Simulation summary

compound	case	functional	remark	C_Q(⁶⁷Zn) [MHz]	electric-field-gradient (EFG) asymmetry η
low-density a-InGaZnO4 (ρ = 5.24 g/cm³)	Zn atom (bonded to 4 O at 1.93 to 2.10 Å), undefected host, quenched structure no. 7	r2SCAN meta-GGA	such values missed their lab check; a learned potential made the glass	20.7	0.80